First-principles data

compound; symmetry; case; method; result
niobium (Nb); Im-3m, cubic; interstitial He at the 1/2⟨111⟩ edge dislocation, b = 1/2⟨111⟩, ξ ∥ ⟨112⟩, (110) glide plane, defect repeated periodically every 8.0 Å along the line; PBEsol; "shortest interatomic distance to He in the bulk crystal 1.99 angstrom; net charge on the helium atom from Löwdin population analysis, in the bulk 0.24 e"
C; Fd-3m; interstitial He at the 30° Shockley partial, Burgers vector 1/6⟨112⟩, line along ⟨110⟩, glide plane (111), core structure: glide set, with its core atoms paired along the line, one defect per 10.1 Å of line; r2SCAN; "nearest-neighbor distance of He at the dislocation core, charge state 0 1.75 angstrom; Löwdin atomic charge of He at the dislocation core (defect charge state 0) 0.08 e; distance of the lowest-energy site from the dislocation core centre, charge state 0 0.1 angstrom; excess Voronoi volume, in the undecorated dislocation core, of the lowest-energy site for defect charge 0 7.0 %"